Calculated properties

With MS2, we obtain for LiNiGa [P-62m] (remark: doubtful: it includes the strain energy of another functional's geometry) a formation energy from the elements of -0.22 eV atom⁻¹. With r2SCAN meta-GGA, we obtain for rhombohedral Bi<sub>2</sub>RuFeO<sub>6</sub> [R3] (+1% biaxial strain in the (0001) plane) a magnetic moment per atom of 0.49 μ_B/atom. With TPSS, we obtain for orthorhombic BaSrTiPbO<sub>6</sub> [Pmm2] (+0.8% biaxial strain in the (001) plane) (remark: doubtful) a m<sub>h</sub>* (harmonic average over directions) of 1.191 m_0. With DFT (PBEsol), we obtain for Y2CoAgBi2 [R3m] (-1% biaxial strain in the (0001) plane) a strain perpendicular to the (0001) plane of 0.829 %. Calculations on monoclinic Ge<sub>2</sub>Sb<sub>2</sub>Te<sub>5</sub> [Cm] (+2% biaxial strain in the (001) plane) with CHGNet 0.3.0 (machine-learned potential) yield an elastic strain energy of 1.921 meV/atom and an average in-plane stress (tensile positive) of 0.460 GPa. With MS2, we obtain for L12 LuAl3 [Pm-3m] (remark: doubtful) an avg. Fermi velocity v<sub>F</sub> of 7.730 10⁵ m/s. Calculations on monoclinic Pt<sub>4</sub>GeSi<sub>3</sub> [Pm] with DFT (PBE) yield a formation energy from the elements of -0.59 eV atom⁻¹. Calculations on CoCu [P-6m2] with r2SCAN meta-GGA yield a magnetic moment per atom of 0.91 μ_B/atom.